First-principles data

* indium mononitride (InN) in P6_3/mmc: HSE06 (remark: doubtful: it includes the strain energy of another functional's geometry) structural energy difference relative to the R3m form 386.3 meV per atom
* CsRbLi4As2 in Pmm2: SG4 incompressibility 20 GPa
* YCoMn in Pmma: r2SCAN θD^el 346.3 K
* ZnAuAg3 in P1: PBEsol V/N 16.2 A^3/atom